Computed values

- a-InGaZnO4, reaction Zn-O + HBr → Zn-Br + H-O of one molecule with one Zn-O bond, at one 2.05 Å bond picked for a low transition state, with the attacked Zn bonded to 4 O, and the leaving O to 2 Ga and 2 Zn at angles of 99°, 113° and 126° to the bond, before the molecule comes: r2SCAN+rVV10 (remark: a learned potential made the glass) net Bader charge of the zinc atom under attack 1.31 e, atoms-in-molecules (AIM) net charge of the leaving oxygen -1.29 e